First-principles data

| compound | theory | log10 of the p-type carrier density in 1/cm³ | log10 of the compensating charge density in cm⁻³ | log₁₀ of the solubility C_sol in cm⁻³ | supersaturation Δμ [eV] |
|---|---|---|---|---|---|
| 3C-SiC, doped with 10^17 cm⁻³ B, grown at 1425 °C with anion share 0.8 | VASP (PBEsol) | 16.90 | 14.01 | 18.16 | -0.396 |
| ZnTe doped to 10^17 cm⁻³ with phosphorus and grown at 700 °C with the anion chemical potential a fraction 0.1 of the way from the anion-poor to the anion-rich limit | VASP (PBEsol) | 17.38 | 12.12 | 20.05 | -1.06 |